At the HSE06 level, a vacancy of S beside a vacancy of S in free-standing monolayer PdS2 (pentagonal) (remark: not checked against measurements) shows a binding energy of the complex (isolated defects minus complex) for neutral defects of -0.08 eV. According to transition-state theory on optB88-vdW//r²SCAN+rVV10, the reaction Ru(C6H6)(chd·H)* + H2 → RuH(C6H6)* + chd·H2 on amorphous SiO2 with 4.1 OH per nm², carrying the product of O-H* + Ru(C6H6)(chd) → O-Ru(C6H6)(chd·H)* (10 Pa gas pressure, 1.45 nm² cell) (remark: not checked against measurements; a lower path may exist; one patch of a glass that a learned potential made; the precursor's own reaction is doubtful; the reference surface relaxed to a lower form; the slab has a lower form) has a lg(r$_{net}$ / s⁻¹) per site, competing pathways excluded, T = 150 °C of -8.8, a lg(r$_{net}$ / s⁻¹) per site, competing pathways excluded, T = 250 °C of -6.3, a lg(r$_{net}$ / s⁻¹) per site, competing pathways excluded, T = 350 °C of -4.5 and a lg(r$_{net}$ / s⁻¹) per site, competing pathways excluded, T = 450 °C of -3.2. According to detailed balance with unit sticking on rev-vdW-DF2, AlCpI2 adsorbed on Al/Ni-terminated NiAl(110) (remark: this method missed its lab check on binding energies; some starts fell apart, so it may be short-lived) has a desorption rate constant at 200 °C, log10(k/s⁻¹) of -2.6, a desorption rate constant at 300 °C, log10(k/s⁻¹) of 0.8 and a desorption rate constant at 400 °C, log10(k/s⁻¹) of 3.2. At the rev-vdW-DF2 level, the reaction SiBr2N(CH3)2* → SiBrN(CH3)2* + Br* on Si-terminated tetragonal MoSi2(112) (remark: this method missed its lab check) shows an E$_{TS}$ − E$_{IS}$, with the adsorbed reactant as initial state of 0.09 eV. According to CCSD(T) with measured sublimation enthalpies, the reaction IrH(CO)4(g) + 4 O3(g) → Ir(s) + 4 CO2(g) + 1/2 H2(g) + 4 O2(g) has a ΔH(298 K) of reaction of -15.91 eV. At the r²SCAN+rVV10 level, one Co adatom on Si(111):H (one H on each surface Si) shows a shortest distance to an H atom at the transition state of the lowest-barrier hop of 1.67 angstrom, a Δz from the clean surface's topmost atom, at the saddle point of the hop with the lowest activation energy of -0.70 angstrom and a magnitude of the adatom's Hirshfeld spin moment at the transition state of the lowest-barrier hop of 1.06 Bohr magnetons. According to LAK on r²SCAN geometries, an O atom (bonded to 1 In and 2 Ga; 2.57 Å from the defect) at interstitial H (charge -1; as a hydroxyl; nearest metals Ga at 2.5 Å, Ga at 2.7 Å, In at 2.8 Å, In at 3.0 Å and Ga at 3.2 Å) in amorphous In-Ga-Zn oxide (In:Ga:Zn = 2:3:1) (remark: such values missed their lab check; a learned potential made the glass; it may ionize in a larger cell; metals trap two of the electrons, and in HSE06 such forms are almost never as stable as charge +1; the sign means little, as η is near 1) has an oxygen-17 quadrupolar coupling C_Q of 4.85 MHz. According to r2SCAN, an O atom (bonded to 4 In; 3.03 Å from the defect) at an O vacancy (charge +2; the missing O was bonded to 3 In; nearest metals In at 2.4 Å, In at 2.6 Å, In at 2.8 Å, In at 3.8 Å and In at 3.9 Å) in glassy In$_2$O$_3$ (remark: such values missed their lab check; a learned potential made the glass) has an oxygen-17 quadrupolar coupling C_Q of -3.96 MHz and an EFG asymmetry parameter η of 0.48. At the transition-state theory on HSE06-D3(BJ)//r²SCAN+rVV10 level, the reaction Ga(C2H5)3(g) → Ga(C2H5)2* + C2H5* (dissociative adsorption) at the two atoms of one dimer (bare As and bare As) on clean GaAs(001) β2(2×4) (dimer in the top layer, surface cell of 2.55 nm²) (remark: r2SCAN+rVV10 missed its lab check on barriers) shows a log10 of the rate constant in s⁻¹ from the adsorbed state at 400 °C of 3.4, a log10 of the rate constant in s⁻¹ from the adsorbed state at 550 °C of 5.1 and a log10 of the rate constant in s⁻¹ from the adsorbed state at 700 °C of 6.2. According to r²SCAN on r²SCAN+rVV10 geometries, a free-standing (-111) film of 5 cation layers cut from monoclinic (P21/c) ZrO2 (with 3 HCl taken up on each face per 44 Å² cell) (remark: not checked against measurements; sensitive to the arrangement of H) has a size of the vacuum-level shift from one face to the other of 0.00 eV. According to r2SCAN, wurtzite-type Al$_{0.67}$Sc$_{0.33}$N with gallium substituted on 16.7% of the cation sites ((0001) film, in-plane biaxial strain +2%, a single quasi-random Al$_{24}$Sc$_{16}$Ga$_8$N$_{48}$ configuration) (remark: not checked against measurements) has an ε$_{11}$^S (static, ⊥ c) of 10.14 and a static dielectric tensor component ε$_{33}$ at fixed strain of 14.90. At the HSE06 on r²SCAN geometries level, a Zn atom (bonded to 4 O; 2.44 Å from the defect) at interstitial H (charge +1; as a hydroxyl; nearest metals Zn at 2.4 Å, In at 2.7 Å, Zn at 2.9 Å, Ga at 3.0 Å and Zn at 3.0 Å) in amorphous InGaZnO4 (cooled at 3 K/ps) (remark: such values missed their lab check; a learned potential made the glass; includes a lasting rearrangement of the glass; the sign means little, as η is near 1) shows a ⁶⁷Zn quadrupolar coupling constant C_Q of -7.7 MHz. At the r2SCAN level, a Ga atom (neighbours O at 1.81, 1.82 and 1.84 Å; H at 1.56 Å; nearest metal Ga at 2.81 Å; 1.56 Å from the defect) at an O vacancy holding two H (charge +2; as one H on metal and a hydroxyl; the missing O was bonded to 3 Ga; nearest metals Ga at 1.8 Å, Ga at 1.9 Å, Ga at 2.2 Å, Ga at 3.4 Å and Ga at 3.7 Å) in amorphous Ga-Zn-O with Ga:Zn = 5:1 (remark: such values missed their lab check; a learned potential made the glass) shows a gallium-71 quadrupolar coupling C_Q of -14.0 MHz and an EFG asymmetry parameter η of 0.86. At the r²SCAN-D4//ωB97X-D3(BJ) level, the gas-phase dissociative electron attachment e⁻ + GeCl2(NMe2)2 → GeCl(NMe2)2⁻ + Cl (remark: not checked against measurements) shows a thermochemical reaction threshold ΔE(0 K) of 1.62 eV. According to r²SCAN + Landauer transport, the fcc Rh(111)/TiN(001)/fcc Rh(111) junction with 6 atomic layers of rock-salt TiN (written from the bottom layer up, lattice-matched with 16:11:16 surface cells, strains up to 1.6%, close-packed rows misoriented by 4° at the lower interface and 4° at the upper, upper lead a twin of the lower) (remark: this method missed its lab check on sharp joins of pure metals; an idealized interface; its magnetic state is unsure; it has moments that may be an artifact) has a specific resistance of the spin-up channel of 8.30 fΩ m² and a spin-down specific resistance of 8.37 fΩ m². At the r²SCAN+rVV10 level, monoclinic (P21/c) HfO2 with Al on 3.12% of the cation sites and Nb on 3.12% of the cation sites (stress-free, one quasi-random Hf30AlNbO64 cell) (remark: not checked against measurements) shows a shortest lattice parameter of the pseudocubic cell of 5.078 angstrom, an intermediate edge length of the pseudocubic cell of 5.155 angstrom and a longest edge of the pseudocubic cell of 5.264 angstrom.